crystal	symmetry	system	theory	remark	result
orthorhombic Li$_3$AsO$_4$ (lithium arsenate)	Pmn2$_1$, no. 31	(010) slab	DFT-r2SCAN	-	ionization potential (IP) 6.62 eV
trigonal ordered Hf$_{0.2}$Ti$_{0.8}$Se$_2$	P-3m1, no. 164	-	r²SCAN+D4	-	theoretical density 5.58 g/cm³; E$_{hull}$ (compound itself excluded from the hull) 12 meV/atom; electronic density of states at the Fermi level N(E$_F$) 0.10 per eV per atom
weberite-type TaDy$_3$O$_7$	C222$_1$, no. 20	-	r²SCAN0	-	static ε$_r$ 20.3
orthorhombic ZnErCsTe$_3$	Cmcm, no. 63	-	DFT-r2SCAN	4f moments left out	magnetization M 0.00 Bohr magnetons per atom